Calculated properties

When [Hf(NO₃)(OH)(H₂O)₅]²⁺(aq) (dodecahedral, singlet, ligand bound by 2 O; ligand, in any protonation state: nitrate) is calculated with ωB97M-V/SMD//B3LYP-D4 with no outer waters, the lowest Wiberg bond order from Hf to the ligand's O is 0.31, the highest Wiberg bond order from Hf to the ligand's O is 0.38, the WBI of the Hf–O(hydroxide) bond is 0.94, the smallest Wiberg bond order among the Hf–OH2 bonds is 0.33 and the max Wiberg BO for Hf–aqua bonds is 0.41.
When B on Ge's site next to a vacancy of Si in zinc-blende SiGe [F-43m] (an ordered alloy, charge 0, spin 1/2, about Cs symmetry, nucleus: Ge with 4 Si at 2.40 to 2.41 Å, 3.95 Å from the atom with the most spin, mean of 2 alike) is calculated with PBEsol on HSE06 geometries (remark: the isotropic part lacks core polarization), the isotropic ⁷³Ge hyperfine constant is -9.41 MHz and the anisotropic ⁷³Ge hyperfine coupling constant b (A∥ = a + 2b) is -1.72 MHz.
When a Zn atom (neighbours O at 1.94, 2.04 and 2.06 Å; nearest metal Ga at 2.76 Å; 1.94 Å from the defect) at an O vacancy (charge +1; the missing O was bonded to 1 Ga and 2 Zn; nearest metals Ga at 1.6 Å, Zn at 1.9 Å, Ga at 3.0 Å, Zn at 3.2 Å and Ga at 3.7 Å) in amorphous InGaZnO4 of low density (5.53 g/cm³) is calculated with LAK on r²SCAN geometries (remark: a learned potential made the glass; this form is never the stable one in HSE06), the s-like net spin within the atom's PAW radius is 0.074 electrons, the p component of the local spin magnetization in the PAW sphere is 0.059 electrons and the d-orbital spin population in the atom's PAW sphere is 0.000 electrons.
When the reaction [C5H7O2]* + Mo(cht)(CO)3 → [C5H7O2]Mo(cht)(CO)2* + CO (Mo(cht)(CO)3 = tricarbonyl(cycloheptatriene)molybdenum) at a full inhibitor layer of acetylacetone (enol) (bound by Hacac → C5H7O2* + ½ H2; 3.3 per nm²) on bare (110) face of molybdenum (in-plane cell area 1.54 nm², pressure of the gas 10 Pa) is calculated with transition-state theory on r²SCAN+rVV10 (remark: not checked against measurements; an unconfirmed saddle; with estimated vibrations), the log10 of the net rate per site in s⁻¹ at 150 °C, ignoring competing reactions is -22.6, the log10 of the net rate per site in s⁻¹ at 250 °C, ignoring competing reactions is -19.1 and the log10 of the net rate per site in s⁻¹ at 350 °C, ignoring competing reactions is -16.7.
We ran r2SCAN meta-GGA on Al on Y's site next to Si on Y's site in cubic Y2O3 [Ia-3] (charge -1, C1 symmetry, local vibrational mode: the highest of 5 found about its light atoms) (remark: its lab check passed, but had no case like this; the structure may be metastable in r2SCAN) and found that its harm. freq. is 714 cm⁻¹ and its harmonic frequency with the defect's ²⁸Si replaced by ³⁰Si is 711 cm⁻¹.
We ran ωB97X-D3(BJ) on the gas-phase activation of CH₄ by Rh(acac) to give the oxidative addition product RhH(acac)(CH₃) (acac: acetylacetonate) (remark: a ground state's spin is unsure) and found that its Hirshfeld partial charge on the Rh atom of the first reactant is 0.36 e.
When the 13 non-hydroxyl O atoms (those within 4 Å of the defect) at interstitial H (charge +1; as a hydroxyl; nearest metals Zn at 2.4 Å, Zn at 2.5 Å, Zn at 2.7 Å, Ga at 2.9 Å and In at 2.9 Å) in amorphous In-Ga-Zn oxide (In:Ga:Zn = 1:3:6) is calculated with r2SCAN meta-GGA (remark: not checked against measurements; a learned potential made the glass; without the cell's charged background, about 0.2 eV higher per unit of positive charge), the initial-state contribution to the mean oxygen 1s binding-energy shift from the same atoms in the absence of the defect is 0.14 eV.
When the arsenic-zinc pair (As(Si)–Zn(Si)) in diamond cubic silicon [Fd3̄m] (charge 0, spin 1/2, about Cs symmetry, nucleus: As with 3 Si at 2.39 Å and 1 Zn at 2.45 Å, part of the defect, 3.93 Å from the atom with the most spin) is calculated with r²SCAN on HSE06 geometries (remark: the isotropic part lacks core polarization; in a test radical the isotropic part was over 25% off the all-electron value), the isotropic part of the ⁷⁵As hyperfine interaction is -10.0 MHz and the b(⁷⁵As) (anisotropic hf term, A∥ = a + 2b) is 2.28 MHz.